Calculated properties

| crystal | case | functional | Bader charge of the reacting Ga atom at the transition state [e] | Bader charge of the reacting As atom at the transition state [e] | Bader charge of the reacting W atom at the transition state [e] | Bader charge of the reacting F atom at the transition state [e] |
|---|---|---|---|---|---|---|
| bare GaAs(110) | reaction WF6 → WF5* + F* (dissociative adsorption), 1.35 nm² cell | r2SCAN+rVV10 | 1.09 | -0.66 | 3.04 | -0.75 |